Calculated properties

Within PBEsol, ZrWMo$_2$N$_4$ (P2/m) (uniaxial strain ∥ [010]: +1.5%) is found to have a density of states within about 0.2 eV of the Fermi level of 0.448 states/eV per atom, an energy relative to the unstrained cell of 2.962 meV/atom and a uniaxial stress, positive in tension of 5.991 GPa.